| crystal | space group | system | theory | remark | result |
|---|---|---|---|---|---|
| Si2Cl6* → SiCl2SiCl3* + Cl* on Ni-precovered, Si-terminated NiSi2(111) (15.6 Ni/nm²) | - | slab cell with a surface area of 1.15 nm² | harmonic transition-state theory on rev-vdW-DF2 | this method missed its lab check on clean surfaces' barriers; the saddle is mainly another motion than the bond's breaking; may be too fast, as any rise to the separated fragments isn't counted | log10 kf(200 °C) in s⁻¹ 10.9; log10 kf(300 °C) in s⁻¹ 11.1; log10 kf(400 °C) in s⁻¹ 11.3; log10 of the fraction of gas-phase collisions with the surface that lead to reaction at 300 °C 0.0 |
| the reaction (CH3)2NNH2* → CH3N(CH2)NH2* + H* on Ru(0001) precovered with 4.9 C2H5 per nm² | - | 1.02 nm² cell | rev-vdW-DF2 | this method missed its lab check on clean surfaces' barriers; the layer has a lower arrangement that the search missed; the search may have missed a lower arrangement of the layer | intrinsic activation energy of the surface step, from the adsorbed reactant 0.80 eV; TS energy shift, covered minus clean surface, gas-referenced 1.16 eV |
| wurtzite AlN | P6_3mc | Al_N, net spin moment: 2 μB for charge 0, 1 μB for charge -1 | HSE06 hybrid DFT | such values missed their lab check | ΔE_rel at q = 0, initial geometry q = -1 0.68 eV; Huang–Rhys factor in charge state 0, starting from the geometry of charge state -1 13; effective phonon energy at charge 0, 0/-1 configuration coordinate 42 meV; ΔE_rel at q = -1, initial geometry q = 0 0.67 eV; Huang–Rhys factor in charge state -1, starting from the geometry of charge state 0 13; effective phonon energy at charge -1, 0/-1 configuration coordinate 42 meV |
| am-Ta2O5 with a surface OH concentration of 4.7 per nm² | - | Cl atom (bonded to Mo; accepting an H bond from O; Cl-Mo 2.42 Å) of intact adsorbed MoO2Cl2, surface concentration Γ = 0.79 nm⁻² | r2SCAN+rVV10 | one small patch, and a learned potential made the glass; the surface is metastable, as it has a lower form | H-to-acceptor distance in the hydrogen bond received from oxygen 2.22 Å; z coordinate relative to the highest non-hydrogen atom of the slab without adsorbate -0.4 Å |
| regular Zr–O bond near the m-ZrO2(001)/a-SiO2 interface | - | 0.3 Å into the monoclinic ZrO2 from interface 1, total charge 0, reaction: Zr-O + H2 → Zr-H + H-O | HSE06 + transition-state theory with a kT/h prefactor | one path at one site in one model; not checked against measurements | log10 of the ZPE-corrected forward rate constant in s⁻¹ at 125 °C -8.2; log10 of the ZPE-corrected forward rate constant in s⁻¹ at 400 °C 0.7; common logarithm of the zero-point-corrected back-reaction rate in s⁻¹ at 125 °C 7.1; common logarithm of the zero-point-corrected back-reaction rate in s⁻¹ at 400 °C 9.7 |
| rutile (TiO2) | - | Al_Ti-H_i complex, charge +1, spin 1/2, about C1 symmetry, nucleus: O with 2 Ti at 1.85 to 2.06 Å and 1 Al at 1.95 Å, 2.68 Å from the atom with the most spin | r2SCAN on HSE06 geometries | - | ∫(ρ↑ − ρ↓) dV over the atom's Voronoi cell 0.031 electrons |
| HfO2(-111) (monoclinic, fluorinated, F coverage 18.3 nm⁻²) | - | C atom (bonded to 3 H and C; C-C 1.53 Å; one of 3 alike) of intact adsorbed Hf(NEtMe)4, surface concentration Γ = 0.76 nm⁻² | r2SCAN ΔSCF on r2SCAN+rVV10 geometries | not checked against measurements; the surface is metastable, as it has a lower form; a bond of the surface opens | C 1s binding energy shift relative to C bonded to 3 H and one C in gas-phase Hf(NEtMe)4 0.84 eV; initial-state effect on the C 1s BE shift relative to the C atom bonded to 3 H and C in Hf(NEtMe)4 vapor 1.51 eV; C 1s core-level shift, final-state (screening) term, referenced to C bound to 3 H and C in gaseous TEMAH -0.67 eV |
| amorphous InGaZnO_x (In/Ga/Zn molar ratio 5/1/6) | - | O atom (bonded to 1 In, 1 Ga and 2 Zn; 2.94 Å from the defect) at interstitial H (charge +1; as a hydroxyl; nearest metals Zn at 2.4 Å, Zn at 2.4 Å, In at 2.6 Å, Ga at 2.7 Å and In at 2.9 Å) | r2SCAN meta-GGA | such values missed their lab check; a learned potential made the glass; the sign means little, as η is near 1 | ¹⁷O quadrupolar coupling constant C_Q 1.70 MHz; quadrupolar asymmetry 0.95 |
| H/Si(110) (H-capped everywhere but the reacting site) | - | band of the Si-H stretch of SiH bonded to Ge and two Si (one mode per cell) beside the reacting site before the step B2H6(g) → BH3* + BH3(g) (at two bonded surface atoms (bare Ge and bare Ge)), 1.3 nm² per periodic cell | rev-vdW-DF2 | not checked against measurements | IR intensity per cell with the field normal to the surface 10 km/mol |
| Zr(CH3O)(CH3) adsorbate on the Si-terminated (021) surface of ZrSi2 (axis setting c < a < b) | - | - | rev-vdW-DF2 | this method missed its lab check | E_f (vs. Zr(s), CH4(g), H2O(g), H2(g)) -0.94 eV |
| hydroxylated hexagonal La2O3(0001) (10.0 OH nm⁻²) | - | reaction O-H* + O-AlEt2* → (O)2AlEt* + C2H6 (later ligand exchange; following O-H* + AlEt3 → O-AlEt2* + C2H6; the grafted Al is bonded to one O and one OH of the surface), in-plane supercell area 1.20 nm² | ωB97M-V//r2SCAN+rVV10 | not checked against measurements; may be largely strain; other bonds change too | energy of reaction to the separated products -0.36 eV; energy of reaction to the adsorbed products (desorption not included) -0.66 eV; E_des of the gaseous product 0.29 eV |
| beta-Ga2O3 | C2/m | C_O-V_O complex, charge -1, spin 1/2, on the O site with 3 Ga at a mean 1.91 Å and the O site with 4 Ga at a mean 2.01 Å, about Cs symmetry, nucleus: O with 3 Ga at 1.83 to 1.93 Å, 1.86 Å from the atom with the most spin, mean of 2 alike | HSE06 hybrid DFT | this charge is never the stable one | Fermi contact hyperfine coupling a_iso of ¹⁷O -55.8 MHz; A_dip(¹⁷O) (A∥ = A_iso + 2A_dip) -10.9 MHz; CQ(¹⁷O) 6.69 MHz; η_EFG 0.14; ∫(ρ↑ − ρ↓) dV over the atom's Voronoi cell 0.066 electrons; atomic s spin population ρs (PAW sphere) 0.006 electrons |
| Pt-Al compound PtAl2 | Fm-3m | zirconium diffusion via vacancies, substituting for Al, as a complex with a vacant Al site | r2SCAN meta-GGA | this method missed its lab check | Ea for diffusion at constant cv 0.81 eV |
| 3C-SiC | - | Pt_Si, net spin moment: 1 μB for charge +1, 2 μB for charge 0 | DD-r2SCAN | the spin is unsure; the carrier changes its orbital on the way; from an extrapolated curve; such barriers missed their lab check, and real ones can be far lower | classical electron capture barrier at charge +1 from the configuration coordinate diagram 0.74 eV; classical hole capture barrier at charge 0 from the configuration coordinate diagram 1.01 eV |
| TiSi2O6 glass | - | reaction Si-O + H2O → Si-OH + H-O of one molecule with one Si-O bond, single site chosen for a low-energy product: bond length 1.64 Å, Si under attack bound to 4 O, departing O bound to 1 Si and 1 Ti with a bond angle of 140° | r2SCAN on r2SCAN+rVV10 geometries | barely checked against measurements; a learned potential made the glass; probably about 0.2 eV too low, to judge by coupled cluster on molecules; the search is unsure in glasses with a metal | transition-state energy relative to the gas-phase molecule and pristine glass 0.28 eV |
| wurtzite ZnO | P6_3mc | S_O, ground-state structure at each charge state q | HSE06 hybrid DFT | not checked against measurements | lowest eigenvalue of the elastic dipole tensor in charge state 0 (positive for lattice expansion) 11.0 eV; second-largest principal component of the elastic dipole tensor for charge state 0 (positive if the defect expands the lattice) 11.0 eV; P1 in the 0 charge state (elastic dipole principal values ordered P1 ≥ P2 ≥ P3, positive for dilatation of the crystal) 11.4 eV |
| the aqueous cleavage of the Si-O bond of Si(SiH3)3-OH (a cluster model of silicon) by acid hydrolysis with H3O⁺ | - | 3 further explicit waters, etchant at 1 mol/L, associative path | ωB97M-V/SMD//B3LYP-D4 | this method missed its lab check; probably too high, as the hydronium must stay beside the bond | relative electronic energy of the pre-reactive complex (separated reactants set to zero) -34.0 kJ/mol; electronic energy of INT (adduct) relative to infinitely separated reactants -3.1 kJ/mol; electronic energy change from the isolated reactants to the product complex -33.7 kJ/mol |
| gas-phase ion-pair formation e⁻ + InH(NMe2) → InH⁻ + NMe2⁺ (rearranged) + e⁻ | - | - | ωB97M-V//ωB97X-D3(BJ) | not checked against measurements | thermodynamic threshold (T = 0 K) 6.54 eV |
| amorphous Ga-Zn oxide (Ga:Zn = 1:1) | - | O atom (of a hydroxyl; neighbours Ga at 2.02 Å (which has 6 O), Zn at 2.11 Å (3 O), Zn at 2.12 Å (4 O); H at 0.983 Å; 0.98 Å from the defect) at interstitial H (charge -1; as a hydroxyl; nearest metals Zn at 2.2 Å, Zn at 2.3 Å, Ga at 2.4 Å, Ga at 2.5 Å and Zn at 2.6 Å) | HSE06 ΔSCF on r2SCAN geometries | a learned potential made the glass; metals trap two of the electrons; includes a lasting rearrangement of the glass; without the cell's charged background, about 0.2 eV higher per unit of positive charge | O 1s XPS binding energy shift vs. the mean over O atoms in the defect-free film 0.95 eV |
| adsorbate-free Rh(111) | - | surface Rh atom (bonded to 9 Rh, and to O of the adsorbate; 0.1 Å above the adsorbate-free surface's top heavy atom) beside reacted MoOCl4 (split into Cl2MoO (on Rh) and 2 × Cl (on Rh)), surface concentration Γ = 1.01 nm⁻² | r2SCAN+rVV10 | other products may be lower | shortest Rh–Rh bond 2.59 Å; largest bonded Rh–Rh distance 2.81 Å; interatomic distance of the Rh-O bond (substrate to adsorbate) 2.13 Å |
| α-Al2O3 | R-3c | Cl on O's site next to F on O's site, in its lowest form at each charge | r2SCAN meta-GGA | not checked against measurements | lowest principal value of the elastic dipole tensor for q = -2, EF = E_VBM (positive = expansive) 23.3 eV; P2 (principal elastic dipole components ordered P1 ≤ P2 ≤ P3, positive = expansive), q = -2, EF = E_VBM 45.5 eV; most positive principal value of the elastic dipole tensor for charge state -2, Fermi level pinned at the VBM (positive for an expansive defect) 67.5 eV |
| Mo(N(CH3)2)3(SiHCl2) + HN(CH3)2 product channel of the gas-phase Mo(N(CH3)2)4 + SiH2Cl2 reaction | - | - | transition-state theory with Eckart tunneling on ωB97M-V//ωB97X-D3(BJ) | not checked against measurements; part of the path wasn't followed, so the barrier may be higher | high-pressure-limit log₁₀(reaction efficiency per collision) at 100 °C -18.8; high-pressure-limit log₁₀(reaction efficiency per collision) at 200 °C -16.0; high-pressure-limit log₁₀(reaction efficiency per collision) at 300 °C -14.2; high-pressure-limit log₁₀(reaction efficiency per collision) at 400 °C -12.9 |
| NH2/NH-terminated β-Si3N4(0001) (6.0 NH2 nm⁻², 6.0 NH nm⁻²) | - | band of the umbrella of CH3 bonded to N (2 modes per cell) at the reacting site before the step N-Hf(NH2)(NEtMe)2* + NH3 → N-Hf(NH2)2(NEtMe)* + HNEtMe (earlier: Hf(NEtMe)4 binds at N-H and loses NEtMe as HNEtMe, then NH3 replaces the grafted group's NEtMe with NH2, releasing HNEtMe), 1.5 nm² per periodic cell | r2SCAN+rVV10 | such values missed their lab check in r2SCAN+rVV10 | intensity-weighted mean harmonic frequency 1433 cm-1 |
| hydroxylated α-cristobalite SiO2(101) (single silanols, 4.9 OH/nm²) | - | band of the symmetric N-C stretch of CH3 bonded to N (3 modes per cell) at the reacting site after the step Ge-O-H* + Hf(NMe2)4 → Ge-O-Hf(NMe2)3* + HNMe2 (earlier: GeCl4 binds at O-H and loses Cl as HCl, then H2O replaces the grafted group's Cl with OH, releasing HCl (three times)), 1.6 nm² per periodic cell | r2SCAN+rVV10 | the product may have lower forms | mean bond length ⟨r⟩ of the stretching bonds 1.453 Å; Cartesian interatomic force constant along the bond 20.0 eV/Å²; contribution of the assigned motion to the band 63 % |
| polar o-ZrO2 co-doped on the cation sublattice with Ca (6.25%) and Ta (12.5%) | - | cell and ions relaxed to zero stress, single Zr26Ta4Ca2O64 SQS cell | r2SCAN+rVV10 | - | effective coordination number (ECN) of Ta 6.4; d_mean(Ta), bond length 2.040 Å; effective coordination number (ECN) of Zr 6.6; d_mean(Zr), bond length 2.142 Å; effective coordination number (ECN) of Ca 6.8; d_mean(Ca), bond length 2.301 Å |
| La on Ti's site in a stack of amorphous HfO2 between TiN(001) electrodes with 5.2 more O per nm² | - | 1.2 Å from the electrode's outer plane at interface 1, at a site bonded to 5 N + 1 O, 8.6×10¹³ per cm² | HSE06 hybrid DFT | one site in one model; includes a wider rearrangement of the stack; a hybrid's energy for a metal is a doubtful reference; not checked against measurements | formation energy E_form at the metal electrode's Fermi level (chemical potentials from dhcp La and hcp Ti) -0.02 eV |
| amorphous In-Ga-Zn oxide (In:Ga:Zn = 1:3:6) | - | O atom (bonded to 1 Ga and 2 Zn; 2.98 Å from the defect) at an O vacancy (charge 0; the missing O was bonded to 1 Ga and 3 Zn; nearest metals Zn at 1.4 Å, Ga at 1.6 Å, Zn at 2.4 Å, Zn at 2.6 Å and Zn at 3.3 Å) | r2SCAN meta-GGA | such values missed their lab check; a learned potential made the glass; includes a lasting rearrangement of the glass | ¹⁷O quadrupolar coupling constant C_Q 4.80 MHz; quadrupolar asymmetry 0.09 |
| amorphous In-Zn mixed oxide with a molar In-to-Zn ratio of 1:5 | - | O atom (bonded to 1 In and 3 Zn; 3.88 Å from the defect) (the higher in coupling of 2 such) at interstitial H (charge +1; as a hydroxyl; nearest metals Zn at 2.3 Å, Zn at 2.4 Å, Zn at 2.8 Å, Zn at 2.8 Å and Zn at 2.8 Å) | HSE06 on r2SCAN geometries | such values missed their lab check; a learned potential made the glass; the sign means little, as η is near 1 | ¹⁷O quadrupolar coupling constant C_Q 1.25 MHz |
| vanadium aluminum carbide V2AlC | P6_3/mmc | antimony diffusion via vacancies, substituting for Al, as a complex with a vacant Al site | optB86b-vdW on r2SCAN geometries | the same calculation in r2SCAN missed its lab check | Ea for diffusion at constant cv 0.32 eV |
| the reaction Mo(N(CH3)2)2* → Mo(CH3NCH2)(N(CH3)2)* + H* on Si-terminated Mo5Si3(110) | - | - | harmonic transition-state theory on RPBE//rev-vdW-DF2 | - | log10 kf(200 °C) in s⁻¹ 7.3; log10 kf(300 °C) in s⁻¹ 8.3; log10 kf(400 °C) in s⁻¹ 9.0; log10 of the reverse rate coefficient in s⁻¹ per surface site at 300 °C, for unit coverages of the reacting species 3.4 |
| amorphous In-Ga-Zn oxide (In:Ga:Zn = 3:2:1) | - | O atom (bonded to 2 In and 1 Ga; 2.39 Å from the defect) at an O vacancy (charge 0; the missing O was bonded to 3 In; nearest metals In at 1.9 Å, In at 1.9 Å, In at 2.5 Å, In at 3.0 Å and Ga at 3.4 Å) | HSE06 on r2SCAN geometries | such values missed their lab check; a learned potential made the glass | ¹⁷O quadrupolar coupling constant C_Q 6.09 MHz |
| gaseous TeOBr2 | - | name: dibromooxotellurium | G0W0@ωB97X-D3(BJ)//ωB97X-D3(BJ) | - | EB of occupied level 1 (numbered from the HOMO, degenerate levels grouped) 10.3 eV |